DFT results

r2SCAN with HSE06 band edges gives substitutional N on the O site in ZnLaPO in P4/nmm, no. 129 a transition level above valence band (0/-1) of 0.02 eV and a transition level below conduction band (0/-1) of 1.42 eV.
DD-RSH-CAM gives F vacancy in C7H10Al3FNO12P3 in P-1 (remark: further charges may be stable) a transition level above valence band (+1/0) of 6.01 eV and a transition level below conduction band (+1/0) of 1.50 eV.
HSE06 predicts that substitutional Mo on the As site in NbO5As in P4/n, no. 85 (remark: further charges may be stable) has a transition level above valence band (+1/0) of 3.84 eV and a transition level below conduction band (+1/0) of 0.99 eV.
r2SCAN with HSE06 band edges predicts that substitutional Ga on the Ge site in alpha-germanium nitride (site 6c at 0.09 0.83 0.3) (remark: further charges may be stable) has a transition level above valence band (0/-1) of 0.97 eV and a transition level below conduction band (0/-1) of 2.82 eV.
r2SCAN predicts that substitutional As on the N site in aluminum nitride (remark: As_N can rearrange into a lower defect) has a transition level above valence band (+3/+2) of -0.38 eV, a transition level above valence band (+2/+1) of 0.15 eV and a transition level above valence band (+1/0) of 0.76 eV.
r2SCAN+rVV10 with HSE06 band edges predicts that a H interstitial in SnAg2BaSeS3 in P1, no. 1 has a transition level above valence band (+1/-1) of 0.36 eV and a transition level below conduction band (+1/-1) of 0.85 eV.
HSE06 predicts that substitutional Sb on the Sn site complexed with a Sn vacancy in rutile tin dioxide (remark: the host may rearrange around Sb_Sn–v_Sn(0); Sb_Sn–v_Sn can rearrange into a lower defect) has a transition level above valence band (0/-2) of 1.95 eV and a transition level below conduction band (0/-2) of 0.89 eV.
HSE06 predicts that substitutional Si on the Al site in Al3ScC3 in P63/mmc, no. 194 (site 2c at 1/3 2/3 0.25) (remark: further charges may be stable) has a transition level above valence band (+1/0) of 0.74 eV and a transition level below conduction band (+1/0) of 0.00 eV.
r2SCAN+rVV10 with HSE06 band edges gives substitutional F on the Se site in Cd4SeS3 in R3m, no. 160 a transition level above valence band (+1/-1) of 1.58 eV and a transition level below conduction band (+1/-1) of 0.13 eV.
HSE06 predicts that substitutional Al on the Zn site in In2ZnTe3Se in P1, no. 1 (remark: further charges may be stable) has a transition level above valence band (+1/0) of 1.63 eV and a transition level below conduction band (+1/0) of 0.02 eV.
PBE0 gives substitutional N on the O site complexed with a Ga vacancy in β-gallium oxide in C2/m, no. 12 (remark: N_O–v_Ga can rearrange into a lower defect) a transition level above valence band (+4/+3) of 2.11 eV.
r2SCAN+rVV10 with HSE06 band edges predicts that substitutional vanadium on the Sn site in Sn2Cd2AsP3 in C2, no. 5 has a transition level above valence band (+1/0) of 0.14 eV, a transition level below conduction band (+1/0) of 0.83 eV, a transition level above valence band (0/-1) of 0.67 eV and a transition level below conduction band (0/-1) of 0.30 eV.